DFT results

PtRh [R-3m], ε_biax = -1.6% in the (0001) plane
functional: DFT (r2SCAN)
average volume per atom: 14.3 Å3/atom